We ran DFT-LDA on the (110) surface plane of RhCu (I41/amd) (slab thickness = 11.7 Å) and found that its work function φ is 4.77 eV.
When the (110) surface of RuPtZnAl (F-43m) (17.0 Å film) is calculated with DFT-LDA, the work function φ is 5.14 eV.
When the (100) surface of U2Ru2Sn (P4/mbm) (11.2 Å film) is calculated with r2SCAN meta-GGA, the work function φ is 3.24 eV.
When a thin film exposing the (110) face of Pd3In2Sb (~12 Å thick, indexed on the ordered crystal's axes) is calculated with r2SCAN meta-GGA, the work function φ is 4.47 eV.
We ran DFT (PBEsol) on the (10-10) surface plane of WCo (R-3m) (slab thickness = 5.4 Å) and found that its work function φ is 4.66 eV.
When the (10-10) surface plane of YRhZn (P-62m) (slab thickness = 18.3 Å) is calculated with MS-PBEl, the work function φ is 2.90 eV.
When a (110) film of TiMo2 (about 11 Å thick, with Ta for the outermost Ti) is calculated with HSE12s+SOC, the work function φ is 4.70 eV.
We ran r2SCAN meta-GGA on the (010) surface plane of Ca2LaIr (Pnma) (slab thickness = 4.8 Å) and found that its work function φ is 2.49 eV.